First-principles data

Si6C5Ge [P3m1]
functional: r2SCAN+rVV10
cell volume per atom: 12 Å³/atom

Pb6Rh6Eu [Cmcm]
functional: PBE+U
cell parameter a: 9.156 angstrom
unit-cell parameter b: 20.09 angstrom
unit cell dimension c: 5.811 angstrom

ordered Ba0.75Sr0.25Te [Pm-3m], under uniaxial strain of +2% in the [110] direction
functional: DFT-PBEsol
remark: without LO-TO splitting
highest phonon wavenumber at q = 0 (without LO–TO splitting): 112 cm^-1

Ni6PdFe [P4/mmm]
functional: DFT-r2SCAN
N(E) within ~0.2 eV of E_F: 0.886 states/eV per atom
near-E_F spin polarization: -67.45 %
largest on-site spin moment: 3.115 Bohr magnetons

body-centered cubic Nb, +1% biaxial strain parallel to (001)
functional: GFN1-xTB (tight binding)
strain energy E_s: 1.789 meV/atom
average in-plane stress (tensile positive): 1.319 GPa

ZnS [P6222]
functional: DFT-PBEsol
crystal density: 4.661 g/cm³
mean nearest-neighbour distance: 2.356 angstrom
cell parameter a: 3.743 angstrom
unit cell dimension c: 8.586 angstrom
average distance from the S site to its 4 nearest neighbors: 2.356 angstrom
lab value: ZnS (phase not stated): density 4.079 g/cm³ (300 K)

VTa2C3 [C2/c], under +3.38% shear between [100] and [010]
functional: DFT-PBEsol
N(E) within ~0.4 eV of E_F: 0.431 states/eV per atom
strain energy E_s: 7.544 meV/atom
τ: 6.891 GPa

SnGeSi [Cm]
functional: revTPSS
remark: doubtful: so small a gap may close between the k-points
calculated VBM–CBM gap: 0.0 eV

Fe2LaGe2 [I4/mmm]
functional: DFT-r2SCAN
cell volume per atom: 17 Å³/atom

Al2Sc2YN5 [R3m]
functional: DFT-PBE
directional harmonic mean hole mass ⟨1/m_h*⟩⁻¹: 0.433 m_0

VMoTa2C4 [R-3m], +0.5% biaxial strain parallel to (0001)
functional: DFT-PBEsol
calculated VBM–CBM gap: 0.0 eV

spinel Ni2GeO4, (001) plane strained biaxially by +1.5%, remaining dimensions unchanged
functional: DFT-PBEsol
remark: doubtful
conduction-band effective mass: 0.76 m_0

GeVCSn [R3m], pressure: 2 GPa
functional: rev-vdW-DF2
cell volume per atom: 17 Å³/atom

ordered Ge0.125Si0.875 [Amm2]
functional: DFT-r2SCAN
crystal density: 2.739 g/cm³
mean nearest-neighbour distance: 2.359 angstrom
cell parameter a: 3.865 angstrom
unit-cell parameter b: 7.729 angstrom
unit cell dimension c: 10.93 angstrom
average distance from the Ge site to its 4 nearest neighbors: 2.388 angstrom

LaLiCs2Cl6 [P4/mmm]
functional: PET-MAD-S 1.6 (machine-learned potential)
remark: without LO-TO splitting
highest phonon wavenumber at q = 0 (without LO–TO splitting): 279 cm^-1

monoclinic RbH2PO4 [P21/c]
functional: DFT-r2SCAN
enthalpy of formation: -2.0 eV atom⁻¹
lab value: RbH2PO4 (I-42d): formation enthalpy -1569.7 kJ/mol (298 K)